DFT results

[hybrid DFT (HSE06)] ordered Rb₀.₂₅K₀.₇₅Cl (Pm3̄m): theoretical lowest direct bandgap = 6.47 eV, theoretical band gap with SOC = 6.42 eV